Computed values

Q: What does M08-HX give for a Sb atom occupying a S lattice site (Sb_S) (site 3 of 5) in PtS10Sn4 (P-3m1) (sublattice concentration 1/30) (remark: doubtful)?
A: The computed largest energy gap near the Fermi level is 0.885 eV, the cell spin magnetic moment is 0.000 μB and the max. atomic spin moment m_s is 0.000 μB.

Q: What does rSCAN give for a Pb atom occupying a Si lattice site (Pb_Si) in HP3-S2Si (25% Pb doping)?
A: The computed largest energy gap near the Fermi level is 1.791 eV and the computed E_gap (HOMO-LUMO) is 1.791 eV.